Calculated properties

| formula | system | theory | remark | initial-state contribution to the O 1s binding energy shift from the average over O atoms in the defect-free film [eV] | change in the atom's initial-state O 1s binding energy on introducing the defect [eV] |
|---|---|---|---|---|---|
| amorphous ternary oxide containing indium and gallium in a mole ratio of 2 to 1 | O atom (bonded to 4 In; 3.27 Å from the defect) at interstitial H (charge -1; as a hydroxyl; nearest metals Ga at 2.6 Å, In at 2.7 Å, In at 2.7 Å, In at 2.8 Å and Ga at 3.0 Å) | r²SCAN | not checked against measurements; a learned potential made the glass; it may ionize in a larger cell; metals trap two of the electrons, and in HSE06 such forms are almost never as stable as charge +1; without the cell's charged background, about 0.2 eV higher per unit of positive charge; with the core hole its sign may differ | 0.16 | 0.20 |
| InGaZnO4 (amorphous) | O atom (bonded to 1 In, 1 Ga and 2 Zn; 2.96 Å from the defect) at an O vacancy holding one H (charge -1; as H on metal; the missing O was bonded to 1 In and 2 Ga; nearest metals Ga at 1.7 Å, Ga at 1.8 Å, In at 2.4 Å, Zn at 2.8 Å and Zn at 3.2 Å) | r²SCAN | not checked against measurements; a learned potential made the glass; metals trap two of the electrons, and in HSE06 such forms are almost never as stable as charge +1; without the cell's charged background, about 0.2 eV higher per unit of positive charge; with the core hole its sign may differ | 0.21 | -0.17 |
| amorphous In2O3 | O atom (bonded to 3 In; 2.04 Å from the defect) at an O vacancy (charge +2; the missing O was bonded to 3 In; nearest metals In at 2.2 Å, In at 2.3 Å, In at 2.4 Å, In at 3.1 Å and In at 3.2 Å) | r²SCAN | not checked against measurements; a learned potential made the glass; without the cell's charged background, about 0.2 eV higher per unit of positive charge; with the core hole its sign may differ | 0.23 | 0.28 |
| amorphous ternary oxide containing indium and gallium in a mole ratio of 1 to 2 | O atom (bonded to 3 Ga; 2.71 Å from the defect) at an O vacancy holding one H (charge +1; as H on metal; the missing O was bonded to 2 In and 2 Ga; nearest metals Ga at 1.9 Å, In at 2.1 Å, In at 2.3 Å, Ga at 2.5 Å and Ga at 3.7 Å) | r²SCAN | not checked against measurements; a learned potential made the glass; the structure isn't a minimum in HSE06; without the cell's charged background, about 0.2 eV higher per unit of positive charge; with the core hole its sign may differ | 0.36 | 0.05 |
| amorphous 1:1:4 indium-gallium-zinc oxide | O atom (bonded to 1 In and 3 Zn; 4.00 Å from the defect) at interstitial H (charge -1; as H on metal; nearest metals Zn at 1.7 Å, In at 2.0 Å, Zn at 2.8 Å, In at 3.3 Å and Zn at 3.4 Å) | r²SCAN | not checked against measurements; a learned potential made the glass; usually not the lowest form at this charge; without the cell's charged background, about 0.2 eV higher per unit of positive charge; with the core hole its sign may differ | -0.14 | -0.12 |
| amorphous ternary oxide containing indium and gallium in a mole ratio of 3 to 1 | O atom (bonded to 4 In; 3.99 Å from the defect) at an O vacancy holding one H (charge +1; as H on metal; the missing O was bonded to 4 In; nearest metals In at 2.2 Å, In at 2.4 Å, In at 2.6 Å, In at 2.7 Å and Ga at 2.9 Å) | r²SCAN | not checked against measurements; a learned potential made the glass; without the cell's charged background, about 0.2 eV higher per unit of positive charge; with the core hole its sign may differ | -0.43 | -0.04 |
| amorphous 1:3:6 indium-gallium-zinc oxide | O atom (bonded to 4 Zn; 3.80 Å from the defect) at an O vacancy (charge +2; the missing O was bonded to 1 Ga and 3 Zn; nearest metals Zn at 2.0 Å, Zn at 2.1 Å, Zn at 2.1 Å, Ga at 2.5 Å and Zn at 3.2 Å) | r²SCAN | not checked against measurements; a learned potential made the glass; without the cell's charged background, about 0.2 eV higher per unit of positive charge; with the core hole its sign may differ | -0.04 | -0.25 |
| amorphous Ga-Zn oxide (Ga:Zn = 2:1) | O atom (bonded to 2 Ga and 1 Zn; to 3 Ga and 1 Zn without the defect; 2.59 Å from the defect) at an O vacancy (charge +2; the missing O was bonded to 2 Ga and 1 Zn; nearest metals Ga at 2.1 Å, Zn at 2.1 Å, Ga at 2.5 Å, Zn at 2.8 Å and Ga at 3.1 Å) | r²SCAN | not checked against measurements; a learned potential made the glass; includes a lasting rearrangement of the glass; without the cell's charged background, about 0.2 eV higher per unit of positive charge; with the core hole its sign may differ | -0.14 | -0.56 |
| amorphous Ga-Zn oxide (Ga:Zn = 1:1) | O atom (neighbours Ga at 1.86 Å (which has 4 O), Ga at 1.88 Å (4 O), Zn at 2.04 Å (4 O); 3.5 Å from the defect) at an O vacancy (charge 0; the missing O was bonded to 2 Ga and 1 Zn; nearest metals Ga at 1.2 Å, Ga at 1.7 Å, Zn at 2.7 Å, Ga at 3.1 Å and Zn at 3.3 Å) | r²SCAN | not checked against measurements; a learned potential made the glass; with the core hole its sign may differ | 0.37 | -0.88 |
| amorphous 2:1:2 indium-gallium-zinc oxide | O atom (bonded to 2 In and 1 Ga; 2.15 Å from the defect) at interstitial H (charge +1; as a hydroxyl; nearest metals Ga at 2.4 Å, Zn at 2.4 Å, Ga at 2.9 Å, Zn at 3.0 Å and In at 3.3 Å) | r²SCAN | not checked against measurements; a learned potential made the glass; without the cell's charged background, about 0.2 eV higher per unit of positive charge; with the core hole its sign may differ | 0.64 | 0.23 |
| amorphous ternary oxide containing indium and zinc in a mole ratio of 1 to 2 | O atom (bonded to 1 In and 3 Zn; 2.89 Å from the defect) at interstitial H (charge -1; as a hydroxyl; nearest metals Zn at 2.2 Å, Zn at 2.2 Å, Zn at 2.6 Å, In at 2.7 Å and In at 2.9 Å) | r²SCAN | not checked against measurements; a learned potential made the glass; it may ionize in a larger cell; metals trap two of the electrons, and in HSE06 such forms are almost never as stable as charge +1; without the cell's charged background, about 0.2 eV higher per unit of positive charge; with the core hole its sign may differ | 0.14 | 0.11 |
| amorphous ternary oxide containing indium and zinc in a mole ratio of 1 to 3 | O atom (bonded to 1 In and 3 Zn; 2.41 Å from the defect) at an O vacancy with one H 3.2 Å away (charge -1; as H on metal; the missing O was bonded to 4 Zn; the metals nearest to the vacant site are Zn at 1.5 Å, Zn at 1.6 Å, Zn at 2.0 Å, Zn at 2.7 Å and Zn at 3.2 Å) | r²SCAN | not checked against measurements; a learned potential made the glass; it may ionize in a larger cell; metals trap two of the electrons, and in HSE06 such forms are almost never as stable as charge +1; without the cell's charged background, about 0.2 eV higher per unit of positive charge; with the core hole its sign may differ | -0.07 | 0.06 |
| amorphous 1:1:2 indium-gallium-zinc oxide | O atom (bonded to 2 In and 1 Zn; 2.76 Å from the defect) at interstitial H (charge -1; as a hydroxyl; nearest metals Zn at 2.5 Å, Zn at 2.5 Å, Zn at 2.7 Å, Ga at 2.8 Å and In at 3.1 Å) | r²SCAN | not checked against measurements; a learned potential made the glass; it may ionize in a larger cell; metals trap two of the electrons, and in HSE06 such forms are almost never as stable as charge +1; includes a lasting rearrangement of the glass; without the cell's charged background, about 0.2 eV higher per unit of positive charge; with the core hole its sign may differ | -0.45 | -0.18 |
| amorphous In-Ga-Zn oxide (In:Ga:Zn = 3:1:1) | O atom (bonded to 2 In and 1 Ga; 2.59 Å from the defect) at interstitial H (charge -1; as H on metal; nearest metals In at 1.8 Å, In at 2.3 Å, In at 2.7 Å, In at 3.0 Å and Ga at 3.2 Å) | r²SCAN | not checked against measurements; a learned potential made the glass; usually not the lowest form at this charge; without the cell's charged background, about 0.2 eV higher per unit of positive charge; with the core hole its sign may differ | -0.14 | -0.06 |
| Ga2O3 (amorphous) | O atom (bonded to 3 Ga; 2.73 Å from the defect) at an O vacancy with one H 2.4 Å away (charge -1; as H on metal; the missing O was bonded to 4 Ga; the metals nearest to the vacant site are Ga at 1.2 Å, Ga at 1.5 Å, Ga at 3.2 Å, Ga at 3.4 Å and Ga at 3.4 Å) | r²SCAN | not checked against measurements; a learned potential made the glass; metals trap two of the electrons; without the cell's charged background, about 0.2 eV higher per unit of positive charge; with the core hole its sign may differ | -0.44 | 0.02 |
| amorphous 4:1:1 indium-gallium-zinc oxide | O atom (bonded to 3 In; 2.88 Å from the defect) at interstitial H (charge -1; as H on metal; nearest metals In at 1.8 Å, In at 3.1 Å, In at 3.4 Å, In at 3.5 Å and In at 3.5 Å) | r²SCAN | not checked against measurements; a learned potential made the glass; usually not the lowest form at this charge; without the cell's charged background, about 0.2 eV higher per unit of positive charge; with the core hole its sign may differ | -0.62 | -0.11 |